Computed values

PBE run on Al6P2NAs3 in P31m finished: length of lattice vector a = 6.625 Å, cell length c = 6.267 Å
PET-MAD-S 1.6 (machine-learned potential) run on 2H-AlN (11-20), 9.3 Å thick layer finished: specific surface energy = 2.48 J/m^2
GFN1-xTB (tight binding) run on W3ZrS8 in P-6m2 finished: electronic DOS in a window of about ±0.4 eV centered on the Fermi energy = 0.203 states/eV per atom
MS2 run on Cd2HgTe3 in P3m1, Tl incorporated on the Hg sublattice, 1 in every 4 substituted (remark: doubtful: the moment doesn't fit the electron count, so bands are partly filled on this k-mesh) finished: net spin magnetic moment per cell = 0.556 μ_B, largest local spin magnetic moment μ_spin = 0.099 μ_B
PET-OMat-S (machine-learned potential) run on TiNbGe2 (010) in Cmmm, 4.7 Å thick layer finished: specific surface energy = 0.81 J/m^2
PBEsol run on ordered Mg0.5Zn0.5Br2, 2D slab finished: electron affinity (EA) = 3.57 eV
PBE run on In2Ga3N2As3 in Imm2, (100) surface, 5.8 Å film finished: mean nearest-neighbor separation = 2.279 Å, film thickness t from the outermost nuclear positions = 4.813 Å, shortest nearest-neighbor distance = 1.957 Å
r2SCAN run on cubic perovskite BaMoO3 in Pm-3m, neutral Ba on the Mo site, 35-atom simulation cell finished: electronic DOS in a window of about ±0.4 eV centered on the Fermi energy = 0.329 states/eV per atom
HSE06@PBE run on thortveitite-type In2Ge2O7 in C2/m, (110) surface, 5.3 Å film finished: theoretical VBM–CBM gap = 3.22 eV [measured: bulk In2Ge2O7 (C2/m): band gap = 4.43 eV]
PBE+D3(BJ)+SOC run on InS in P63/mmc, 2D slab, 1 monolayer finished: ionisation energy = 6.41 eV
rev-vdW-DF2 run on orthorhombic PtSi in Pnma, (001) surface, 11.8 Å film (remark: doubtful: it includes the strain energy of another functional's geometry) finished: specific surface energy = 1.73 J/m^2
PBE run on GeSi5 (100) in I-4m2, slab thickness 3.9 Å, H-passivated finished: ionisation energy = 5.08 eV
LDA run on SiC in R3m, under +2% of biaxial strain in the (111) plane finished: theoretical widest gap in the density of states around E_F = 1.212 eV, theoretical E_LUMO − E_HOMO = 1.212 eV [measured: unstrained SiC (α (hexagonal), P63mc): band gap = 2.9 eV]
PBE+D3(BJ) run on CuSe2 (100) in Pnnm, 12.4 Å thick layer (remark: doubtful: it includes the strain energy of another functional's geometry) finished: specific surface energy = 0.73 J/m^2
PBE run on B2NP in R3m finished: atomic volume = 8.9 Å³ per atom
HSE06 run on CoFe7N2 in P4/mmm finished: theoretical VBM–CBM gap = 0.00 eV
PBE run on Hf2TiMoC4 (010) in C2/m, 4.7 Å thick layer finished: electronic DOS in a window of about ±0.2 eV centered on the Fermi energy = 0.519 states/eV per atom
SevenNet-l3i5 (machine-learned potential) run on half-Heusler ScAuSn in F-43m, (110) surface, 16.1 Å film finished: specific surface energy = 0.79 J/m^2
r2SCAN run on Co2Ni2SiGe in Pm, neutral Ni vacancy defect (next to 5 Co, 3 Ge, 3 Ni and 2 Si), 24-atom simulation cell finished: electronic DOS in a window of about ±0.4 eV centered on the Fermi energy = 0.548 states/eV per atom, spin polarization near the Fermi level = -31.19 %, net spin magnetic moment per cell = 7.668 μ_B, largest local spin magnetic moment μ_spin = 1.320 μ_B
PBEsol run on CoPd (10-10) in R-3m, 5.3 Å thick layer finished: electronic DOS in a window of about ±0.2 eV centered on the Fermi energy = 1.174 states/eV per atom, spin polarization near the Fermi level = -70.86 %, largest local spin magnetic moment μ_spin = 2.052 μ_B
PBEsol run on sphalerite ZnSe finished: length of lattice vector a = 5.631 Å, density ρ = 5.371 g cm⁻³, mean nearest-neighbor separation = 2.438 Å, shortest nearest-neighbor distance = 2.438 Å [measured: a = 5.671 Å (cubic), density = 5.27 g/cm³ (Irtran 4)]
LDA run on Bi5SbTe2Se7, 2D slab (remark: doubtful: it includes the strain energy of another functional's geometry) finished: E_f = -0.19 eV per atom
MACE-MPA-0+D3(BJ) (machine-learned potential) run on Sn4SiGe3O16 in Pmm2 finished: E_f = -1.97 eV per atom
PBEsol run on TaNbAl6 in Cmmm, neutral Ta-on-Al antisite (site 2 of 3), 32-atom cell, from the pure elements finished: E_f = 1.70 eV
PBE run on YGa2 (11-20) in P6/mmm, 6.4 Å thick layer (remark: doubtful) finished: electronic DOS in a window of about ±0.2 eV centered on the Fermi energy = 0.825 states/eV per atom
PBEsol run on ZrWC2 (11-20) in P-6m2, 6.1 Å thick layer finished: specific surface energy = 2.68 J/m^2
PET-OMAD-S (machine-learned potential) run on C40 NbSi2 in P6422, (0001) surface, 8.8 Å film finished: specific surface energy = 2.13 J/m^2
PBE run on AgCuS2 (010) in P21/c, 4.7 Å thick layer finished: mean nearest-neighbor separation = 2.296 Å, film thickness t from the outermost nuclear positions = 3.119 Å, shortest nearest-neighbor distance = 2.216 Å
LDA run on PbTe in I4/mmm, neutral Pb vacancy defect, +1% biaxial strain in the (001) plane, 32-atom supercell (remark: doubtful) finished: net spin magnetic moment per cell = 0.000 μ_B
PBEsol run on BiSb3TeSe5, 2D slab finished: mean nearest-neighbor separation = 2.822 Å, height difference Δz between the highest and lowest atoms = 7.150 Å, length of lattice vector a = 4.063 Å, unit-cell edge length b = 7.041 Å, average distance from Te to its 3 nearest neighbors = 3.089 Å, average distance from Se to its 3 nearest neighbors = 2.846 Å
PBEsol run on HfZrTiN3 (11-20) in P3m1, 9.4 Å thick layer finished: electron work function = 2.97 eV
r2SCAN run on alpha-quartz SiO2 (0001), 12.7 Å thick layer finished: ionisation energy = 8.71 eV [measured: SiO2 (amorphous): ionisation energy = 9.4 eV]